Calculated properties

* rhombohedral AlBN₂ in No. 160, +3% biaxial strain in the (0001) plane: GGA-PBEsol E_strained − E_unstrained 24.42 meV per atom, ⟨σ_∥⟩ (tension positive) 15.25 GPa
* chalcopyrite copper indium selenide in No. 122, -0.8% uniaxial strain along [110]: r²SCAN E_strained − E_unstrained 0.315 meV per atom, tension-positive uniaxial stress -0.520 GPa
* trigonal Ga₂NAs in No. 156, +1.5% biaxial strain in the (11-20) plane: LDA E_strained − E_unstrained 3.803 meV per atom, ⟨σ_∥⟩ (tension positive) 2.740 GPa
* rhombohedral barium titanium oxide in No. 160, +0.75% uniaxial strain along [11-20]: optB86b-vdW E_strained − E_unstrained 0.344 meV per atom, tension-positive uniaxial stress 1.088 GPa
* monoclinic ordered CuGaS₀.₅Te₁.₅ in No. 5, -1% biaxial strain in the (001) plane: PET-MAD-S 1.6 (machine-learned potential) E_strained − E_unstrained 1.440 meV per atom, ⟨σ_∥⟩ (tension positive) -0.924 GPa
* SnPS3 in R-3, -2% uniaxial strain along [11-20]: r2SCAN+rVV10 E_strained − E_unstrained -0.274 meV per atom, tension-positive uniaxial stress 0.144 GPa
* trigonal ordered In₀.₅Ga₀.₅Te in No. 156, -1.2% biaxial strain in the (0001) plane: PET-OMat-S+D3(BJ) (machine-learned potential) E_strained − E_unstrained 2.133 meV per atom, ⟨σ_∥⟩ (tension positive) -0.899 GPa
* tetragonal ordered Mg₀.₄Zn₀.₆Te in No. 119, -0.75% uniaxial strain along [110]: LDA E_strained − E_unstrained 0.157 meV per atom, tension-positive uniaxial stress -0.224 GPa